First-principles data

When cubic GeO3Ti is calculated with PBE (remark: doubtful), the conduction-band effective mass is 0.28 m0. When ordered Mg0.375Zn0.625Te in Pmm2 (Pmm2-type order, 54% pairs of dissimilar atoms) is calculated with PBE, the conduction-band effective mass is 0.12 m0. When ordered Ga1.5In0.5O3 in Cm is calculated with PBE+D3(BJ), the conduction-band effective mass is 0.18 m0. We ran PBEsol on rutile O2Ti in P4_2/mnm (remark: doubtful) and found that its conduction-band effective mass is 0.83 m0. In the lab, O2Ti (anatase, I41/amd) shows an electron mass of 1 m_e (smallest effective mass, slightly oxygen-deficient). We ran WC on Li2RhAlO4 in P-3m1 and found that its conduction-band effective mass is 0.89 m0. When InB6N7 in Fmm2 is calculated with r2SCAN+D3(BJ), the conduction-band effective mass is 0.50 m0. When InO8SbSi2 in I-4m2 is calculated with PBEsol, the conduction-band effective mass is 0.29 m0. We ran PBE+D3(BJ) on ZrSn4S8Se2 in P3m1 (+0.5% biaxial strain in the (0001) plane) and found that its conduction-band effective mass is 0.59 m0.